First-principles data

Crystal & Method & Remark & Log10 of the high-pressure rate constant in s⁻¹ (200 °C) & Log10 of the high-pressure rate constant in s⁻¹ (300 °C) & Log10 of the high-pressure rate constant in s⁻¹ (400 °C) \\
\hline
gas-phase reaction Zr(nPr)(NMe2)3 → ZrH(NMe2)3 + propene & transition-state theory on r2SCAN-D4//PBE0-D3(BJ) & not checked against measurements & -0.7 & 1.7 & 3.4 \\
gas-phase reaction AsH2Et → AsH + C2H6 & transition-state theory on CCSD(T)//PBE0-D3(BJ) & not checked against measurements; the products need a change of spin & -9.0 & -5.1 & -2.3 \\
gas-phase reaction ReO3Et → ReO3H + C2H4 & transition-state theory on PBE0-D3(BJ) & not checked against measurements & -15.8 & -10.8 & -7.3 \\
gas-phase reaction Ga(NMe2) → GaH + MeN=CH2 & transition-state theory on PBE0-D3(BJ) & not checked against measurements; the saddle lies below the separated products & -3.1 & -0.1 & 2.0 \\